Calculated properties

Q: What does HSE give for CuK2Rb3As2 (R-3m)?
A: The compression modulus is 18 GPa.

Task: estimate the PET-OMat-S (machine-learned potential) result for Rh4MgSr (F-43m).
Answer: compression modulus 129 GPa

Q: What does Stillinger-Weber (force field) give for Zn6Hg3CdS10 (Pm)?
A: The compression modulus is 86 GPa.

Q: What does r²SCAN give for SiGe4C3 (I-42m)?
A: The compression modulus is 145 GPa.